- Ir3V (P63/mmc, no. 194): LDA calculated bandgap energy 0.0 eV
- BiSbAs2 (R3m), Mg substituting for Sb, 1 in 7: LDA (remark: doubtful: it includes the strain energy of another functional's geometry) energy of substitution -0.6 eV